A neutral N vacancy (site 2 of 4) in Ba2NbN3 (space group C2/c) (24-atom cell) was studied in r2SCAN+D3(BJ)-ATM (remark: doubtful: the moment doesn't fit the electron count, so bands are partly filled on this k-mesh), where its net spin magnetization integrated over the cell equals 0.503 μ_B and its highest spin moment of any atom equals 0.045 μ_B.

Within hybrid DFT (HSE06), Bi substituting for Sn in Ag2FeSnS4 (space group Fmm2) (1 in 4) (remark: doubtful) is found to have a net spin magnetization integrated over the cell of 0.000 μ_B and a highest spin moment of any atom of 3.518 μ_B.

A N-for-O substitution (N_O) (3-fold site) in AlIn₂ScO₆ (space group C2/m) (1 in 24) was studied in r2SCAN+D3(BJ)-ATM, where its net spin magnetization integrated over the cell equals 1 μ_B and its highest spin moment of any atom equals 0.723 μ_B.

Within DFT-LDA, Pt substituting for Ni (next to 12 Ni) in Ni7Zn (space group Fm-3m) (1 in 28) (remark: doubtful) is found to have a net spin magnetization integrated over the cell of 11.09 μ_B.

Within DFT (PBEsol), a neutral Ag vacancy (site 1 of 2) in LiAg2BiCl6 (space group R3) (30-atom cell) (remark: doubtful) is found to have a net spin magnetization integrated over the cell of 0.345 μ_B and a highest spin moment of any atom of 0.049 μ_B.

A neutral missing Cd atom (v_Cd) (site 2 of 8) in Cd₈Se₅Te₃ (space group P3m1) (48-atom cell) was studied in BEEF-vdW (remark: doubtful: the moment doesn't fit the electron count, so bands are partly filled on this k-mesh), where its net spin magnetization integrated over the cell equals 0.560 μ_B and its highest spin moment of any atom equals 0.064 μ_B.

A Sn-for-As substitution (Sn_As) in KAs₄O₆Br (space group P6/mmm) (1 in 12) was studied in DFT (PBEsol), where its net spin magnetization integrated over the cell equals 1 μ_B and its highest spin moment of any atom equals 0.139 μ_B.

Within r2SCAN+rVV10, a neutral native Rb interstitial (Rbᵢ) in NiRb₃F₇ (space group P4/mbm) (44-atom cell) is found to have a net spin magnetization integrated over the cell of 1 μ_B and a highest spin moment of any atom of 0.428 μ_B.

A neutral Os-on-Li antisite (Os_Li) (6-fold site) in OsLi₄H₆ (space group R-3c) (44-atom cell) was studied in DFT-LDA (remark: doubtful: the moment doesn't fit the electron count, so bands are partly filled on this k-mesh), where its net spin magnetization integrated over the cell equals 0.897 μ_B and its highest spin moment of any atom equals 0.419 μ_B.

Within HISS, a Sc-for-Sr substitution (Sc_Sr) in MgSrSi (space group Pnma) (1 in 16) (remark: doubtful) is found to have a net spin magnetization integrated over the cell of 1 μ_B.

Within DFT (PBEsol), a P-for-O substitution (P_O) (site 2 of 3) in Au₃ScO₆ (space group P-1) (8.33% P) (remark: doubtful) is found to have a net spin magnetization integrated over the cell of 0.339 μ_B and a highest spin moment of any atom of 0.110 μ_B.

A Se-for-Cl substitution (Se_Cl) (6-fold site) in ScCs₂Cl₅ (space group P4/mmm) (1 in 20) was studied in AM05, where its net spin magnetization integrated over the cell equals 1 μ_B and its highest spin moment of any atom equals 0.673 μ_B.

Within TASK, a N-for-O substitution (N_O) (site 3 of 3) in ZrY₂O₅ (space group C2/c) (1 in 20) is found to have a net spin magnetization integrated over the cell of 1 μ_B and a highest spin moment of any atom of 0.606 μ_B.

A neutral Br vacancy (4-fold site) in CsSn2Br5 (space group Fmmm) (32-atom cell) was studied in DFT (r2SCAN) (remark: doubtful), where its net spin magnetization integrated over the cell equals 0.333 μ_B and its highest spin moment of any atom equals 0.097 μ_B.

A Sb-for-Te substitution (Sb_Te) in TlKTe₂ (space group I4/mcm) (1 in 16) was studied in optPBE-vdW, where its net spin magnetization integrated over the cell equals 1 μ_B and its highest spin moment of any atom equals 0.263 μ_B.

Within DSH, Ni substituting for Zn in chalcopyrite ZnSiAs2 (space group I-42d) (1 in 8) is found to have a net spin magnetization integrated over the cell of 2 μ_B and a highest spin moment of any atom of 1.298 μ_B.